Calculated properties

Cu4In3Sn (Pmm2, #25)
functional: PBE
enthalpy of formation: 0.0 eV/atom

Sn2Sr (P4_332, #212)
functional: PBE+D3(BJ)
remark: doubtful: it includes the strain energy of another functional's geometry
enthalpy of formation: -0.4 eV/atom